Simulation summary

Task: estimate the r2SCAN result for CmCl3 (P6_3/m, hexagonal) (shear strain of +1.2% between the [11-20] and [1-100] directions).
Answer: net spin moment 1.75 μB per atom

Q: What does PBEsol give for CrFeAl (I4mm, tetragonal)?
A: The formation energy from the elements is -0.20 eV atom⁻¹.